Simulation summary

Formula, Case, Theory, Remark, Result
carbon at the symmetric [-111] tilt boundary Σ7 (321) of fcc iridium, "interstitial, 1.21 solute atoms per nm²", PBEsol+SOC + Landauer transport, the same calculation in r2SCAN missed its lab check on pure metals' clean boundaries; may not be converged, specific resistance added to the clean boundary's -0.045 fΩ m²; specific resistance 0.698 fΩ m²; mean electron reflection probability 57.2 %; Landauer conductance per area 0.8189 ×10¹⁵ S/m²
gas-phase reaction TiCl3(OEt) → TiCl3(OH) + C2H4, -, CCSD(T)//PBE0-D3(BJ), not checked against measurements, activation enthalpy at 298 K (one step) 231.5 kJ/mol
the reaction cyclo[C(CH2)CHCHCHCH]* → cyclo[C(CH2)CCHCHCH]* + H* on Al/Sc-terminated Al3Sc(111), -, rev-vdW-DF2, not checked against measurements, reaction energy (each species adsorbed separately) 0.09 eV
gas-phase dissociation InCl(OEt)⁺ → InCl + OEt⁺ (rearranged), -, ωB97M-V//ωB97X-D3(BJ), not checked against measurements; the ion is at best metastable, dissociation energy at 0 K -0.27 eV
gas-phase formation of W(SiH3)F5 and SiH3F from WF6 and Si2H6 by silylation, -, transition-state theory with Eckart tunneling on r2SCAN-D4//ωB97X-D3(BJ), not checked against measurements, "log10 of the rate constant in cm³ molecule⁻¹ s⁻¹ (100 °C, high-pressure limit) -41.4; log10 of the rate constant in cm³ molecule⁻¹ s⁻¹ (200 °C, high-pressure limit) -35.7; log10 of the rate constant in cm³ molecule⁻¹ s⁻¹ (300 °C, high-pressure limit) -31.9; log10 of the rate constant in cm³ molecule⁻¹ s⁻¹ (400 °C, high-pressure limit) -29.3"
CHNH2(ads) → CNH2(ads) + H(ads) on Si-terminated tetragonal WSi2(112), -, harmonic transition-state theory on r2SCAN+rVV10//rev-vdW-DF2, the same calculation in rev-vdW-DF2 missed its lab check on barriers, "log10 of the backward rate constant in s⁻¹ (300 °C, per site at unit coverages) 2.6"
amorphous Si3N4 with 4.3 NH2 and 4.3 NH per nm², "reaction N-H* + HfI4 → N-HfI3* + HI at a full inhibitor layer of acetylacetone (enol) (bound by Hacac + NH2* → C5H7O2* + NH3; 3.4 per nm²), less one molecule per cell,, 1.16 nm² cell, gas at 10 Pa", transition-state theory on optB88-vdW//r2SCAN+rVV10, "not checked against measurements; from a constrained structure, not a true saddle; its edge-sharing tetrahedra may be unusually reactive; one patch of a glass that a learned potential made; the slab has a lower form; with estimated vibrations", log10 of the rate constant of the reaction from the adsorbed state in s⁻¹ (250 °C) -18.6
hydroxylated m-ZrO2(-111) slab carrying 4.5 bridging OH per nm², "reaction O-H* + HfCl4 → O-HfCl3* + HCl at a full inhibitor layer of (dimethylamino)trimethylsilane (bound by SiMe3(NMe2) + H* → SiC3H9* + C2H7N; 3.0 per nm²), 1.33 nm² cell, gas at 10 Pa", transition-state theory on optB88-vdW//r2SCAN+rVV10, "not checked against measurements; a higher saddle may lie on the way; from a constrained structure, not a true saddle; the true top may be higher; with estimated vibrations", log10 of the rate constant of the reaction from the adsorbed state in s⁻¹ (250 °C) -0.4